Simulation summary

At the r2SCAN+U level, FeVP4O14 in P1 shows a magnetic moment of 0.00 μB per atom.

According to r2SCAN, PdGdGe in Pmmn has a magnetic moment of 0.00 μB per atom.

According to r2SCAN+rVV10, AmNaFr2I6 in Fm-3m has a magnetic moment of 0.60 μB per atom.

According to r2SCAN, FeCa3N3 in Cmcm has a magnetic moment of 0.00 μB per atom.